DFT results

Within r2SCAN with HSE06 band edges, Hf_Ga in ZnInGaO₄ (indium gallium zinc oxide) (R3m) (growth conditions chosen to minimise the dopant's formation energy, chemical potentials of -5.26 eV (Hf) and -0.8 eV (Ga) referenced to the elements) (remark: not checked against measurements) is found to have a formation energy with Fermi level at valence band top (charge +1) of -1.93 eV and a formation energy with Fermi level in mid gap of -0.42 eV.
Within scalar-relativistic r2SCAN, a two-atom system of uncharged Ag and Os in free space (lowest electronic state found, unrestricted calculation) is found to have a net number of unpaired spins (1 Å apart) of 3, a net number of unpaired spins (1.1 Å apart) of 3, a net number of unpaired spins (1.2 Å apart) of 3, a net number of unpaired spins (1.3 Å apart) of 3, a net number of unpaired spins (1.4 Å apart) of 3 and a net number of unpaired spins (1.5 Å apart) of 3.
HfCl4 adsorbed on a full inhibitor layer of 3-hexyne (bound by hexyne → C6H9* + ½ H2; 3.3 per nm²) on bare Mo(110) (1.54 nm² cell) was studied in transition-state theory on optB88-vdW//r2SCAN+rVV10 (remark: not checked against measurements; with estimated vibrations), where its Arrhenius activation energy of molecular desorption (250 °C) equals 0.50 eV, its log10 of the rate constant of molecular desorption in s⁻¹ (150 °C) equals 10.5, its log10 of the rate constant of molecular desorption in s⁻¹ (250 °C) equals 11.7 and its log10 of the rate constant of molecular desorption in s⁻¹ (350 °C) equals 12.5.
Within ωB97M-V//ωB97X-D3(BJ), the reaction SbH₂(SH)(g) + e⁻ → SbH₂(g) + SH⁻(g) (remark: not checked against measurements) is found to have a thermochemical threshold energy at 0 K of 0.22 eV.
Within binary-encounter-Bethe (BEB) theory on Hartree-Fock orbitals with an ωB97M-V threshold, gaseous RuH2Cl2 (name: dichlorodihydridoruthenium) (remark: not checked against measurements; Hartree-Fock's electronic state may differ from DFT's) is found to have an electron-impact ionization rate coefficient (Maxwellian electrons, kT = 2 eV) of 2e-16 m³/s, an electron-impact ionization rate coefficient (Maxwellian electrons, kT = 3 eV) of 1.9e-15 m³/s, an electron-impact ionization rate coefficient (Maxwellian electrons, kT = 5 eV) of 1.4e-14 m³/s and an electron-impact ionization rate coefficient (Maxwellian electrons, kT = 10 eV) of 7.8e-14 m³/s.
Within B2GP-PLYP-D3(BJ)//ωB97X-D3(BJ), the gas-phase dissociative ionization e⁻ + SiH2Ph → SiH2 + Ph⁺ + 2 e⁻ (remark: not checked against measurements) is found to have a thermochemical threshold energy at 0 K of 11.50 eV.
Within scalar-relativistic PBE0, an isolated pair of neutral Li and O atoms (lowest electronic state found, relative to the separate atoms) (remark: not checked against measurements) is found to have an interaction energy (0.05 Å apart) of 5099.5 eV, an interaction energy (0.07 Å apart) of 3284.5 eV, an interaction energy (0.1 Å apart) of 1996.3 eV, an interaction energy (0.125 Å apart) of 1427.3 eV, an interaction energy (0.15 Å apart) of 1062.7 eV and an interaction energy (0.2 Å apart) of 631.3 eV.
Hf_Si-Oᵢ in low quartz (silica) (charge 0, C1 symmetry, atom: the defect's O, with 1 O and 1 Hf as neighbours) was studied in HSE06 at r2SCAN's lattice, where its single-atom (Einstein) wavenumber (stiffest axis, with all other atoms held) equals 689 cm-1.